At the HISS level, an O vacancy near the a-Al2O3/ZnO(11-20) interface (a-Al2O3, distance to interface 1: 3.1 Å, site coordination: 4 Al, EF = E_VBM(ZnO), reference: O2 molecule) (remark: one site in one model; a lower structure may be missing; not checked against measurements) shows a formation energy (charge +2) of -2.82 eV.